Computed values

optPBE-vdW run on ScAg3Zn2 [P63/mmc, hexagonal] finished: density of states within about 0.4 eV of the Fermi level = 0.517 states/eV per atom
r2SCAN+D3(BJ)-ATM+SOC run on Zr5Si3 [Fmmm, orthorhombic] finished: density of states within about 0.4 eV of the Fermi level = 0.874 states/eV per atom